## diffusion of the Co vacancy along the coincidence interface of Si-terminated CoSi2(111) with N-terminated WC-type TaN(0001), matched at 7:12 surface cells, rotated by 10.9°, TaN strained by -2.2% and -2.2%
RPBE results
remark: the same calculation in r2SCAN missed its lab check; an idealized interface; a lower structure may exist; the clean interface may be only metastable
migration activation energy Ea,m parallel to [1̄01]: 1.42 eV
migration activation energy Ea,m parallel to [12̄1]: 1.42 eV
minimum migration barrier over directions, relative to the bulk value: -0.90 eV
migration barrier in the easiest direction minus the bulk's, plus the segregation energy: -2.20 eV

## gaseous MgCp(NHMe), name: (cyclopentadienyl)(methylamido)magnesium
ωB97X-D3(BJ) results
E_ZPE: 3.748 eV

## Ti at the Σ19 symmetric tilt grain boundary of bcc Mo with boundary plane (116) and tilt axis [11̄0], Γ = 1/0.61 atoms/nm²
DFT (r2SCAN) results
remark: only its sign was checked against measurements
Rice-Wang embrittlement energy per solute atom, signed negative for embrittlers and positive for cohesion enhancers, solute not redistributed after cleavage: 0.14 eV
change in the Griffith work of interfacial separation due to the solute (solute left at the site where cleavage finds it): 0.04 J/m^2

## As substituting for Si at the coincidence interface of B20 CoSi(001) with Ta-terminated WC-type TaN(0001), one solute atom per 1.54 nm², matched at 8:21 surface cells, rotated by 0°, TaN strained by -0.5% and -1.5%
RPBE results
remark: the same calculation in r2SCAN missed its lab check; an idealized interface, with no sites tried inside the TaN; the interface was relaxed in a higher electronic state; the host has moments that may be an artifact; the conductor would break within itself first
effect of solute on work of separation, per solute atom, Rice-Wang (positive = cohesion-enhancing, negative = embrittling), CoSi-side fracture surface carrying the solute: -0.99 eV

## Co(CO)3(NO) adsorbed on hydroxylated monoclinic ZrO2(-111), with 4.5 bridging OH per nm², coverage 0.75 per nm², intact
ωB97M-V//r²SCAN+rVV10 results
remark: not checked against measurements
adsorption energy, defined as E(adsorbate/surface) − E(surface) − E(free adsorbate): -0.65 eV

## amorphous Si₃N₄ surface with 4.3 NH₂ nm⁻² and 4.3 NH nm⁻², 1,2,4-triazole adsorbed, slab cell with a surface area of 1.16 nm²
transition-state theory on HSE06-D3(BJ)//r²SCAN+rVV10 results
remark: not checked against measurements; one patch of a glass that a learned potential made; the slab has a lower form
molecular desorption activation energy from the local Arrhenius slope at 250 °C: 1.02 eV
common logarithm of k_des in s⁻¹ for the molecularly adsorbed species leaving intact at 150 °C: 5.0
common logarithm of k_des in s⁻¹ for the molecularly adsorbed species leaving intact at 250 °C: 7.3
common logarithm of k_des in s⁻¹ for the molecularly adsorbed species leaving intact at 350 °C: 8.9
common logarithm of k_des in s⁻¹ for the molecularly adsorbed species leaving intact at 450 °C: 10.0

## amorphous InZnO_x (In/Zn = 1/1), Zn atom (bonded to 4 O; 3.84 Å from the defect) at interstitial H (charge -1; as H on metal; nearest metals Zn at 1.7 Å, In at 1.8 Å, In at 3.1 Å, Zn at 3.1 Å and In at 3.3 Å)
HSE06 on r²SCAN geometries results
remark: such values missed their lab check; a learned potential made the glass; usually not the lowest form at this charge; includes a lasting rearrangement of the glass
zinc-67 quadrupolar coupling C_Q: 25.7 MHz

## IGZO in #10, interstitial H atom neighboring a Zn vacancy defect (Hᵢ–Vac_{Zn}), Ga and Zn ordered in rows, charge 0, spin 1/2, about C1 symmetry, nucleus: H with 1 O at 0.98 Å, part of the defect, 2.29 Å from the atom with the most spin
DD-PBE0 on HSE06 geometries results
remark: this charge is never the stable one
isotropic ¹H HFCC a_iso: 0.08 MHz
electron–nuclear dipolar coupling A_dip of ¹H (A∥ = A_iso + 2A_dip): 5.05 MHz
Voronoi spin population of the atom: -0.001 electrons

## reaction Al(iPr-amd)* → Al* + iPr-amd* on Co(0001), iPr-amd: N,N'-diisopropylacetamidinate
rev-vdW-DF2 results
remark: this method missed its lab check; DFT didn't follow the whole path
forward activation barrier from the adsorbed reactant: 1.47 eV

## aqueous-phase scission of the silicon–oxygen bond in SiF₃-OSi(OH)₂F (a molecular model for SiO₂) by the F⁻ ion, plus 3 explicit H2O, etchant conc. 1 M, proceeding associatively
ωB97M-V/SMD//B3LYP-D4 results
remark: this method missed its lab check; the change with temperature is unreliable
activation free energy at 80 °C (largest rise from the reactants or any earlier minimum): 48.1 kJ mol⁻¹
log₁₀(k_TST/s⁻¹) per bond (80 °C, [etchant] = 1 M): 5.7

## Zr₄Al₃ in #191
r²SCAN + Boltzmann transport with electron-phonon scattering results
remark: this method missed its lab check
electrical resistivity due to phonon scattering at 295 K, current along a: 29.8 uOhm cm
ρph along the c axis at 295 K: 14.8 uOhm cm
resistivity due to phonon scattering at T = 295 K (1/σ_avg, with σ averaged over directions): 22.2 uOhm cm
electron mean free path λ at 295 K, from the ρλ product and the phonon-limited resistivity: 7.61 nm

## an extra Cd atom in organosilicate glass (SiCOH) with CH2 as a quarter of its bridges, mean over cells' lowest sites
DD-PBE0 on r²SCAN geometries results
remark: not checked against measurements; the glass is a bond-switching model
charge-state transition level (+2/+1) referenced to the VBM: 2.91 eV
charge-state transition level (+1/0) referenced to the VBM: 3.35 eV